PBEsol gives Zr2Co2Ag [Immm] (+1.5% (001) biaxial strain) a mean density of states in a window of roughly ±0.2 eV centred on EF of 0.867 states/eV per atom, a spin polarization near the Fermi level of -7.05 %, a largest on-site spin moment of 0.322 Bohr magnetons, an E_strain of 4.771 meV per atom and a ⟨σ∥⟩ (tension positive) of 3.066 GPa.
PBEsol gives ordered Ge0.2Si0.8C [I-4] an elastic stiffness c13 of 132.4 GPa, an elastic stiffness c33 of 377.2 GPa, an elastic stiffness c44 of 232.2 GPa, a polycrystalline Poisson's ratio ν (Hill average) of 0.172, an empirically estimated Vickers hardness of 27.09 GPa and a longitudinal sound velocity vl (polycrystalline) of 10.89 km s⁻¹.
rVV10 gives BiSF [P3m1] a mean atomic volume of 21.0 Å^3/atom.
PET-OMat-S (machine-learned potential) predicts that PbZn3Se3Te [P3m1] (remark: without LO-TO splitting) has an ω_max(Γ) of 196 1/cm.
PBEsol predicts that KLiCdSe2 [I-4m2] has a lowest optical phonon frequency at Γ (imaginary shown as negative) of 61.81 1/cm, a mean clamped-ion dielectric constant of 5.423, a lattice contribution to the c-axis thermal conductivity at 300 K of 0.616 W/m·K and a zero-frequency electronic refractive index (directional average) of 2.329.
PET-OMAD-S (machine-learned potential) predicts that NiAs-type ScTe [P63/mmc] has an isotropic shear modulus μ (Hill approximation) of 26.09 GPa, a Hill Young's modulus EH of 68.85 GPa, an elastic stiffness c11 of 87.22 GPa, an elastic stiffness c12 of 36.04 GPa, an elastic stiffness c13 of 67.27 GPa and an elastic stiffness c33 of 89.42 GPa.
PBEsol gives ScZrSnN [P-3m1] a lowest optical phonon frequency at Γ (imaginary shown as negative) of 64.99 1/cm, a phonon resistivity ρph perpendicular to c at T = 300 K of 14.01 μΩ-cm, an e-ph resistivity at 300 K (I ∥ c) of 43.14 μΩ-cm, an EPC constant λ of 0.273 and an electronic mean free path at T = 300 K of 9.758 nm.
HISS gives CaLa2GeN [P4/mmm] a mean atomic volume of 24.2 Å^3/atom.
PBEsol gives MgZrZn2 [P4/mmm] a bulk modulus B0 of 81 GPa.
r²SCAN+D3(BJ) predicts that Ga2Al4P5As [P3m1] has an average electron effective mass of 0.34 m_e.
LDA gives Rh2CoNi [C2/m] (remark: doubtful: it includes the strain energy of another functional's geometry) a ΔEf of 0.12 eV atom⁻¹.
HSE06 gives Ni2Cd3 [P-3m1] (at the lattice parameters of Pd2Cd3) (remark: without LO-TO splitting) an ω_max(Γ) of 150 1/cm.